With r²SCAN+SOC, we obtain for Li$_8$AuCu (No. 88) (+1% biaxial strain in the (001) plane) a density of states N(E) averaged over approximately E$_F$ ± 0.4 eV of 0.341 states/eV per atom. Calculations on CoVTa (No. 125) with optPBE-vdW yield a density of states N(E) averaged over approximately E$_F$ ± 0.4 eV of 1.113 states/eV per atom. Calculations on Cu$_2$SnIn (No. 164) (P-3m1 order with 50% unlike pairs) with DFT-LDA yield a density of states N(E) averaged over approximately E$_F$ ± 0.4 eV of 0.327 states/eV per atom. With r2SCAN meta-GGA, we obtain for ordered Ta$_{0.25}$Nb$_{0.75}$Pt$_2$ (No. 71) a density of states N(E) averaged over approximately E$_F$ ± 0.4 eV of 0.407 states/eV per atom. With N12, we obtain for AuSbAs (P213) (at 2 GPa) a density of states N(E) averaged over approximately E$_F$ ± 0.4 eV of 0.392 states/eV per atom. With rVV10, we obtain for VWS3Se (P3m1, #156) (8 GPa) a density of states N(E) averaged over approximately E$_F$ ± 0.4 eV of 0.312 states/eV per atom, a spin polarisation in the vicinity of the Fermi level of -26.01 % and a largest on-site spin moment of 0.685 μ_B. With DFT (PBEsol), we obtain for In$_{11}$Ti$_5$ (No. 99) a density of states N(E) averaged over approximately E$_F$ ± 0.4 eV of 0.569 states/eV per atom. With r²SCAN+rVV10, we obtain for mu-Ni$_7$Nb$_6$ a density of states N(E) averaged over approximately E$_F$ ± 0.4 eV of 1.054 states/eV per atom. With DFT (PBEsol), we obtain for Nb2RuAl3 (P63/mmc) a density of states N(E) averaged over approximately E$_F$ ± 0.4 eV of 0.658 states/eV per atom, a Voigt–Reuss–Hill shear modulus of 94.85 GPa, a Hill Young's modulus E$_H$ of 241.6 GPa, a stiffness matrix element C11 of 294.3 GPa, a stiffness matrix element C12 of 100.1 GPa and a stiffness matrix element C13 of 133.2 GPa. With optB86b-vdW+SOC, we obtain for MnBPb (No. 11) (spins up-down-up-down) a density of states N(E) averaged over approximately E$_F$ ± 0.4 eV of 0.654 states/eV per atom, a largest on-site spin moment of 2.498 μ_B, a largest absolute orbital contribution to an atom's magnetic moment of 0.039 μ_B and an energy relative to the ferromagnetically initialized state of -51.48 meV per Mn atom. With DFT-LDA, we obtain for C$_4$N$_5$S$_3$ (No. 2) (at 6 GPa) a density of states N(E) averaged over approximately E$_F$ ± 0.4 eV of 0.139 states/eV per atom. Calculations on Ni$_2$ScSi$_3$ (No. 139) (+3% uniaxial strain along [100]) with r2SCAN meta-GGA yield a density of states N(E) averaged over approximately E$_F$ ± 0.4 eV of 0.466 states/eV per atom, a total energy per atom referenced to zero strain of 6.944 meV atom⁻¹ and an applied uniaxial stress (σ > 0 for tension) of 5.499 GPa.